First-principles data

According to PBEsol, CaLiYIn (space group F-43m) (with the lattice vectors of CaLiScIn) has an average DOS within approximately ±0.2 eV of the Fermi level of 0.638 states/eV per atom and a mean Fermi speed of 3.507 10⁵ m/s.

At the PBEsol level, ScAgCuIn (space group F-43m) (+2% (001) biaxial strain, out-of-plane dimension fixed) shows an average DOS within approximately ±0.2 eV of the Fermi level of 0.396 states/eV per atom, a mean Fermi speed of 5.899 10⁵ m/s, a strain energy of 9.112 meV/atom and an average in-plane stress (tensile positive) of 3.967 GPa.

At the PBEsol level, CaIrGaAl (space group R3m) shows an average DOS within approximately ±0.2 eV of the Fermi level of 0.399 states/eV per atom, a mean Fermi speed of 5.360 10⁵ m/s, a modulus of rigidity (Hill average) of 38.68 GPa, a Young's modulus (Voigt–Reuss–Hill average) of 99.06 GPa, an elastic stiffness coefficient c11 of 185.2 GPa and an elastic stiffness coefficient c12 of 81.27 GPa.

At the TM level, Mg2PtAg (space group Cmmm) (remark: doubtful) shows an average DOS within approximately ±0.2 eV of the Fermi level of 0.309 states/eV per atom and a mean Fermi speed of 9.192 10⁵ m/s.

According to PBEsol, CdYAl (space group P63/mmc) has an average DOS within approximately ±0.2 eV of the Fermi level of 0.699 states/eV per atom, a modulus of rigidity (Hill average) of 47.03 GPa, a Young's modulus (Voigt–Reuss–Hill average) of 115.9 GPa, an elastic stiffness coefficient c11 of 149.3 GPa, an elastic stiffness coefficient c12 of 46.33 GPa and an elastic stiffness coefficient c13 of 47.74 GPa.

At the HISS level, CoSnO2 (space group P63/mmc) (with the lattice vectors of CrSnO2) shows an average DOS within approximately ±0.2 eV of the Fermi level of 0.084 states/eV per atom.

At the LDA level, rock salt BP shows an average DOS within approximately ±0.2 eV of the Fermi level of 0.378 states/eV per atom, a mean Fermi speed of 10.66 10⁵ m/s and a relative energy vs. the sphalerite-type polymorph of 1022 meV/atom.

According to PBEsol, CaCu2Sn (space group R-3m) has an average DOS within approximately ±0.2 eV of the Fermi level of 0.261 states/eV per atom, a modulus of rigidity (Hill average) of 29.02 GPa, a Young's modulus (Voigt–Reuss–Hill average) of 74.01 GPa, an elastic stiffness coefficient c11 of 148.8 GPa, an elastic stiffness coefficient c12 of 68.72 GPa and an elastic stiffness coefficient c13 of 23.07 GPa.

According to PBEsol, HfV3N4 (space group I4/mmm) has an average DOS within approximately ±0.2 eV of the Fermi level of 0.831 states/eV per atom.

At the PBEsol level, Ti4SnN2O (space group P-6m2) shows an average DOS within approximately ±0.2 eV of the Fermi level of 0.523 states/eV per atom, a modulus of rigidity (Hill average) of 104.7 GPa, a Young's modulus (Voigt–Reuss–Hill average) of 265.9 GPa, an elastic stiffness coefficient c11 of 335.6 GPa, an elastic stiffness coefficient c12 of 126.8 GPa and an elastic stiffness coefficient c13 of 116.9 GPa.

According to PBEsol, LaYCuZn (space group F-43m) (with the lattice vectors of LaYAgZn) has an average DOS within approximately ±0.2 eV of the Fermi level of 1.015 states/eV per atom and a mean Fermi speed of 3.094 10⁵ m/s.

According to r2SCAN, MoZn7 (space group Fm-3m) has an average DOS within approximately ±0.2 eV of the Fermi level of 0.275 states/eV per atom.